DFT results

formula; symmetry; system; theory; remark; result; lab value
Mo1 Nb2 S6 Se2 W1; -; atomically thin sheet, in-plane εxx = εyy = +1.5%; PBEsol; -; "density of states within about 0.2 eV of the Fermi level 0.524 states/eV per atom; energy relative to the unstrained cell 6.100 meV/atom; mean in-plane stress, positive in tension 2.148 N/m"; -
cesium monoxide; Pnnm, orthorhombic; -; SevenNet-l3i5+D3(BJ) (machine-learned potential); doubtful: it relaxed to a cell whose proportions differ from the given one's by over 8%; formation energy -1.04 eV/atom; Cs2O (R-3m): formation enthalpy = -82.1 kcal/mol (298 K)
Ca1 O2 Zn1; P3m1, trigonal; -; BLYP; -; volume 15.5 Å³/atom; -
Zn2FeSi; Fm-3m; at 12 GPa; PBE; -; "density of states within about 0.2 eV of the Fermi level 0.826 states/eV per atom; spin polarisation near the Fermi level -57.29 %; largest spin moment on one atom 1.496 μB"; -